DFT results

crystal  case  method  remark  result
amorphous 1:3:2 indium-gallium-zinc oxide  Ga atom (bonded to 5 O at 1.85 to 2.07 Å), defect-free, quenched sample 4  r2SCAN  such values missed their lab check; a learned potential made the glass  ⁷¹Ga quadrupolar coupling constant C_Q -15.7 MHz; asymmetry parameter η of the electric field gradient tensor 0.17
low-density a-InGaZnO4 (ρ = 5.53 g/cm³)  Ga atom (bonded to 4 O at 1.83 to 1.89 Å), defect-free, quenched sample 2  r2SCAN  such values missed their lab check; a learned potential made the glass  ⁷¹Ga quadrupolar coupling constant C_Q -15.9 MHz; asymmetry parameter η of the electric field gradient tensor 0.55
Ga2O3 in the amorphous phase  Ga atom (bonded to 5 O; 3.93 Å from the defect) at an O vacancy holding one H (charge -1; as H on metal; the missing O was bonded to 3 Ga; nearest metals Ga at 1.8 Å, Ga at 1.9 Å, Ga at 2.4 Å, Ga at 3.3 Å and Ga at 3.6 Å)  r2SCAN  such values missed their lab check; a learned potential made the glass; metals trap two of the electrons, and in HSE06 such forms are almost never as stable as charge +1  ⁷¹Ga quadrupolar coupling constant C_Q -13.0 MHz; asymmetry parameter η of the electric field gradient tensor 0.54
amorphous oxide of Ga and Zn in the atomic ratio 2:1  Ga atom (bonded to 4 O; 3.60 Å from the defect) at interstitial H (charge -1; as a hydroxyl; nearest metals Ga at 2.5 Å, Ga at 2.5 Å, Zn at 2.6 Å, Zn at 2.7 Å and Ga at 3.1 Å)  LAK on r2SCAN geometries  such values missed their lab check; a learned potential made the glass; metals trap two of the electrons, and in HSE06 such forms are almost never as stable as charge +1; includes a lasting rearrangement of the glass; the sign means little, as η is near 1  ⁷¹Ga quadrupolar coupling constant C_Q -6.3 MHz
amorphous 3:2:1 indium-gallium-zinc oxide  Ga atom (bonded to 4 O at 1.81 to 1.91 Å), defect-free, quenched sample 1  LAK on r2SCAN geometries  such values missed their lab check; a learned potential made the glass  ⁷¹Ga quadrupolar coupling constant C_Q 18.0 MHz
amorphous 2:2:1 indium-gallium-zinc oxide  Ga atom (bonded to 5 O; 3.38 Å from the defect) at interstitial H (charge -1; as a hydroxyl; nearest metals Ga at 2.4 Å, In at 2.6 Å, In at 2.7 Å, In at 3.2 Å and In at 3.2 Å)  HSE06 on r2SCAN geometries  such values missed their lab check; a learned potential made the glass; metals trap two of the electrons, and in HSE06 such forms are almost never as stable as charge +1; includes a lasting rearrangement of the glass  ⁷¹Ga quadrupolar coupling constant C_Q -12.0 MHz
amorphous oxide of In and Ga in the atomic ratio 1:1  Ga atom (bonded to 5 O; 3.17 Å from the defect) at an O vacancy holding two H (charge +2; as one H on metal and a hydroxyl; the missing O was bonded to 1 In and 2 Ga; nearest metals In at 2.0 Å, Ga at 2.2 Å, Ga at 2.2 Å, Ga at 3.2 Å and In at 3.3 Å)  LAK on r2SCAN geometries  such values missed their lab check; a learned potential made the glass; the structure isn't a minimum in HSE06  ⁷¹Ga quadrupolar coupling constant C_Q 20.1 MHz
amorphous 2:3:1 indium-gallium-zinc oxide  Ga atom (with a share of the trapped electrons; neighbours O at 1.82, 1.91 and 1.92 Å; nearest metal In at 2.69 Å; 1.37 Å from the defect) at an O vacancy (charge 0; the missing O was bonded to 1 In, 1 Ga and 1 Zn; nearest metals Ga at 1.4 Å, Zn at 2.0 Å, In at 2.0 Å, In at 3.3 Å and Zn at 3.4 Å)  HSE06 on r2SCAN geometries  such values missed their lab check; a learned potential made the glass  ⁷¹Ga quadrupolar coupling constant C_Q 27.5 MHz; asymmetry parameter η of the electric field gradient tensor 0.49